{"formula": "U2RuC2", "sg": "I4/mmm", "case": "(112) surface", "xc": "r2SCAN meta-GGA", "vacuum work function [eV]": 2.7}
{"formula": "Bi2CuZr6", "sg": "P-62m", "case": "(21-30) face", "xc": "r2SCAN+rVV10", "surface energy σ [J m-2]": 1.7}
{"formula": "Al3LiCs2F12", "sg": "R-3m", "xc": "r2SCAN meta-GGA", "computed VBM–CBM gap [eV]": 8.3}
{"formula": "Ga4InSb5", "sg": "Imm2", "xc": "r2SCAN meta-GGA", "mean atomic volume [Å³ per atom]": 30}